tetragonal Co4CuAl5 [P4/mmm, no. 123]
functional: PBEsol+SOC
density of states within about 0.2 eV of the Fermi energy: 0.412 states/eV per atom

rhombohedral TaNb5C6 [R32, no. 155], -1.5% biaxial strain in the (0001) plane
functional: WC
density of states within about 0.4 eV of the Fermi energy: 0.419 states/eV per atom

monoclinic C2H16B9N [P21, no. 4]
functional: r²SCAN+D3(BJ)
remark: doubtful: the cell isn't fully relaxed
ΔEf: -0.08 eV atom⁻¹

cubic TaCu2 [Fd-3m, no. 227]
functional: OFR2
density of states within about 0.2 eV of the Fermi energy: 1.805 states/eV per atom

tetragonal Al4Ni3Ag [P-4m2, no. 115], +1.6% uniaxial strain along [001]
functional: SCAN
density of states within about 0.2 eV of the Fermi energy: 0.320 states/eV per atom

rhombohedral Ba2CoAl [R3m, no. 160]
functional: DFT-PBEsol
density of states within about 0.2 eV of the Fermi energy: 1.100 states/eV per atom
Fermi-surface average of vF: 2.141 10⁵ m/s
isotropic shear modulus μ (Hill approximation): 3.53 GPa
Young's modulus E in the Hill approximation: 9.91 GPa
C11: 34.84 GPa
C12: 29.35 GPa

monoclinic AlVNb2O8 [Cm, no. 8], spins alternating (010) planes
functional: TM
highest spin moment of any atom: 1.708 μB

cubic TiCo4Ir [F-43m, no. 216]
functional: DFT-r2SCAN
remark: doubtful
bulk modulus B: 226 GPa

rhombohedral MgZn6Se5Te2 [R3m, no. 160], +0.8% biaxial strain in the (0001) plane
functional: DFT-HSE06
computed lowest direct bandgap: 1.301 eV

Pd4Ir4Si3Ge [I4mm]
functional: PET-OMat-S (machine-learned potential)
ΔEf: -0.48 eV atom⁻¹

cubic UCo4Ga [F-43m, no. 216]
functional: MGGAC
density of states within about 0.2 eV of the Fermi energy: 0.926 states/eV per atom

hexagonal Co5Si [P-62m, no. 189]
functional: PET-OMat-S (machine-learned potential)
bulk modulus B: 188 GPa

monoclinic ZrTiTe4 [P2/m, no. 10], -1% uniaxial strain along [001]
functional: rev-vdW-DF2
computed bandgap: 0.00 eV

triclinic Sr10N4SeS3 [P1, no. 1]
functional: TM
electron band mass: 0.28 m0

Rb2BaZn2S4 [P-1], P-1 order with 25% unlike pairs
functional: DFT-r2SCAN
configurational energy (C2/m ordering taken as zero): 57.46 meV per atom

monoclinic K2ZrTiO6 [Cm, no. 8], +0.8% uniaxial strain along [100]
functional: DFT-HSE06
computed lowest direct bandgap: 4.067 eV
energy difference ΔE with respect to the unstrained lattice: 0.284 meV per atom
applied uniaxial stress (σ > 0 for tension): 0.863 GPa

CuAl [R-3m]
functional: DFT-r2SCAN
crystallographic density Dx: 5.646 g/cm³
mean distance to the closest neighbouring atom: 2.587 Å
lattice parameter a: 2.740 Å
lattice constant c: 12.28 Å
shortest Cu nearest-neighbor distance: 2.587 Å
experiment: CuAl (η, C2/m): density = 5.31 g/cm³

trigonal CuNiAl [P3m1, no. 156]
functional: DFT-PBEsol
remark: without LO-TO splitting
ω_max(Γ): 365 cm-1

Sc3GeN [Pm-3m], at 12 GPa
functional: DFT-r2SCAN
atomic volume: 15.1 Å³ per atom

trigonal CdHg3Zn4Se8 [P3m1, no. 156]
functional: r²SCANh
atomic volume: 25.8 Å³ per atom

tetragonal CoPt4Ni3 [I4/mmm, no. 139]
functional: optPBE-vdW
magnetic moment: 0.66 Bohr magnetons per atom

tetragonal Al7NSb6 [I-4m2, no. 119]
functional: DFT-r2SCAN
ΔEf: -0.19 eV atom⁻¹

Sr2AlNbO6 [Fm-3m], +2.25% biaxial strain in the (111) plane, other dimensions held
functional: DFT-HSE06
mean distance to the closest neighbouring atom: 2.117 Å
d_min(O–first shell): 1.952 Å
longest O–neighbour distance in the first coordination sphere: 1.992 Å

Ti8C2N3 [C2/m]
functional: PET-OMat-S (machine-learned potential)
ΔEf: -1.23 eV atom⁻¹